Computed values

Q: What does r²SCAN give for an extra La atom in borosilicate glass with four B to 15 Si (q = +1, mean over supercells) (remark: the glass is a bond-switching model; an electronic state is unsure)?
A: The Bader charge of La (at the transition state of migration) is 1.70 e, the net spin moment (at the transition state of migration) is 1 μB, the distance from La to its nearest atom (at the transition state of migration) is 2.24 Å and the strain energy of the glass (at the transition state of migration) is 5.41 eV.

Task: estimate the r²SCAN result for La substituted at the Ru position in non-crystalline Ru$_{46}$W$_{28}$N$_{26}$ (unweighted average over sites) (remark: a learned potential made the glass).
Answer: Bader charge of La 1.29 e, Bader volume of La 17.6 Å³, magnetic moment of La 0 μB and distance from La to its nearest atom 2.40 Å

Q: What does r²SCAN give for La migration by the vacancy mechanism in TaC [Fm-3m] (on Ta's site, paired with a vacancy of Ta)?
A: The Bader charge of La (in the lowest state) is 1.46 e, the magnetic moment of La (in the lowest state) is 0 μB, the relaxation volume (in the lowest state) is 11.7 Å³ and the shortest La-C distance (in the lowest state) is 2.40 Å.